First-principles data

low-density a-InGaZnO₄ (ρ = 4.75 g/cm³), O atom (neighbours Ga at 1.80 Å (which has 3 O), Zn at 1.89 Å (4 O), Zn at 1.96 Å (4 O); 2.88 Å from the defect) at an O vacancy holding one H (charge 0; as H on metal; the missing O was bonded to 1 Ga and 3 Zn; nearest metals Ga at 1.6 Å, Zn at 1.8 Å, Zn at 2.2 Å, Zn at 3.7 Å and Zn at 3.8 Å) by DFT (r2SCAN) (remark: not checked against measurements; a learned potential made the glass; this form is never the stable one in HSE06) -> isotropic ¹⁷O hyperfine coupling -63.3 MHz, principal ¹⁷O hyperfine value (smallest in size) -46.7 MHz, principal ¹⁷O hyperfine value (middle in size) -47.5 MHz, principal ¹⁷O hyperfine value (largest in size) -95.8 MHz